First-principles data

We ran DFT-r2SCAN on Hf₃PdAu₂Al₃ (space group #189) and found that its reflectance at a wavelength of 450 nm is 53 %, its reflectance at a wavelength of 550 nm is 50 %, its reflectance at a wavelength of 633 nm is 52 % and its reflectance at a wavelength of 650 nm is 53 %.
We ran DFT-r2SCAN on YTa₂Si₂ (space group #139) and found that its reflectance at a wavelength of 450 nm is 50 %, its reflectance at a wavelength of 550 nm is 51 %, its reflectance at a wavelength of 633 nm is 54 % and its reflectance at a wavelength of 650 nm is 54 %.
We ran DFT-r2SCAN on SrCaGa₂Al₂ (space group #164) and found that its reflectance at a wavelength of 450 nm is 38 %, its reflectance at a wavelength of 550 nm is 44 %, its reflectance at a wavelength of 633 nm is 54 % and its reflectance at a wavelength of 650 nm is 54 %.
We ran DFT-r2SCAN on CaScMg4 (space group C2/m) and found that its reflectance at a wavelength of 450 nm is 61 %, its reflectance at a wavelength of 550 nm is 66 %, its reflectance at a wavelength of 633 nm is 64 % and its reflectance at a wavelength of 650 nm is 63 %.
When Ca₄HgCdPb₂ (space group #166) is calculated with DFT-r2SCAN, the reflectance at a wavelength of 450 nm is 48 %, the reflectance at a wavelength of 550 nm is 62 %, the reflectance at a wavelength of 633 nm is 71 % and the reflectance at a wavelength of 650 nm is 71 %.
When Zr₂BiP (space group #194) is calculated with DFT-r2SCAN, the reflectance at a wavelength of 450 nm is 45 %, the reflectance at a wavelength of 550 nm is 48 %, the reflectance at a wavelength of 633 nm is 48 % and the reflectance at a wavelength of 650 nm is 48 %.
We ran r2SCAN+rVV10 on LaP (lanthanum phosphide) (space group #194) and found that its reflectance at a wavelength of 450 nm is 35 %, its reflectance at a wavelength of 550 nm is 33 %, its reflectance at a wavelength of 633 nm is 32 % and its reflectance at a wavelength of 650 nm is 31 %.
When NiRh₂ (space group #129) is calculated with DFT-r2SCAN, the reflectance at a wavelength of 450 nm is 75 %, the reflectance at a wavelength of 550 nm is 77 %, the reflectance at a wavelength of 633 nm is 80 % and the reflectance at a wavelength of 650 nm is 80 %.
When Ca₂NiPd₂ (space group #71) is calculated with DFT-r2SCAN, the reflectance at a wavelength of 450 nm is 53 %, the reflectance at a wavelength of 550 nm is 51 %, the reflectance at a wavelength of 633 nm is 53 % and the reflectance at a wavelength of 650 nm is 53 %.
We ran DFT-r2SCAN on Y2RuZn4 (space group P4/nmm) and found that its reflectance at a wavelength of 450 nm is 56 %, its reflectance at a wavelength of 550 nm is 53 %, its reflectance at a wavelength of 633 nm is 59 % and its reflectance at a wavelength of 650 nm is 58 %.
When Ca₂Mg₃Ga₂ (space group #12) is calculated with DFT-r2SCAN, the reflectance at a wavelength of 450 nm is 61 %, the reflectance at a wavelength of 550 nm is 69 %, the reflectance at a wavelength of 633 nm is 70 % and the reflectance at a wavelength of 650 nm is 70 %.
When V6AlAs (space group Pm-3) is calculated with DFT-r2SCAN, the reflectance at a wavelength of 450 nm is 60 %, the reflectance at a wavelength of 550 nm is 58 %, the reflectance at a wavelength of 633 nm is 61 % and the reflectance at a wavelength of 650 nm is 61 %.
When Zr₅Sn₃P (space group #193) is calculated with DFT-r2SCAN, the reflectance at a wavelength of 450 nm is 46 %, the reflectance at a wavelength of 550 nm is 50 %, the reflectance at a wavelength of 633 nm is 52 % and the reflectance at a wavelength of 650 nm is 52 %.
We ran DFT-r2SCAN on La₃Ag₂Ga₉ (space group #71) and found that its reflectance at a wavelength of 450 nm is 60 %, its reflectance at a wavelength of 550 nm is 61 %, its reflectance at a wavelength of 633 nm is 60 % and its reflectance at a wavelength of 650 nm is 60 %.
When La₂ScAlO (space group #123) is calculated with DFT-r2SCAN, the reflectance at a wavelength of 450 nm is 57 %, the reflectance at a wavelength of 550 nm is 53 %, the reflectance at a wavelength of 633 nm is 52 % and the reflectance at a wavelength of 650 nm is 51 %.
We ran DFT-r2SCAN on BaAg₂P₄ (space group #70) and found that its reflectance at a wavelength of 450 nm is 41 %, its reflectance at a wavelength of 550 nm is 36 %, its reflectance at a wavelength of 633 nm is 34 % and its reflectance at a wavelength of 650 nm is 33 %.